PBE+D3(BJ) run on ordered MoS0.5SeTe0.5 (#156) finished: formation energy = -0.63 eV per atom
PBEsol run on ordered Hf0.5Zr0.5N (#187) finished: volume = 11.6 Å³ per atom